Calculated properties

BrI (Cmcm), started as Cmcm by rev-vdW-DF2 => lattice parameter c 8.764 Å, crystallographic density D_x 4.664 g cm⁻³, mean NN distance 2.775 Å, minimum pair distance r_min around I sites 2.775 Å; vs measured: BrI (orthorhombic, Cmc21): density = 4.416 g/cm³ (279 K)
tetragonal Am2BrClO2 (P4mm, No. 99), biaxially strained by +2% in the (100) plane by GGA-PBEsol => lattice parameter c 7.224 Å, crystallographic density D_x 9.371 g cm⁻³, mean NN distance 2.561 Å, smallest first-neighbour distance of bromine 3.192 Å, largest Br–ligand distance in the first coordination shell 3.450 Å, out-of-plane strain ε_⊥ for the (100) orientation -1.391 %
monoclinic F3Ga2 (C2/m, No. 12) by r²SCAN (remark: doubtful: two programs disagree under PBEsol) => lattice parameter c 5.230 Å, lattice angle β of the conventional cell 106.0 °, average distance from the Ga site to its 5 nearest neighbors 2.262 Å
CsCuF6 (R-3), +1% biaxial strain in the (10-10) plane by HSE => lattice parameter c 8.049 Å, crystallographic density D_x 3.541 g cm⁻³, mean NN distance 1.929 Å, smallest first-neighbour distance of fluorine 1.752 Å, largest F–ligand distance in the first coordination shell 1.752 Å, out-of-plane strain ε_⊥ for the (10-10) orientation -0.600 %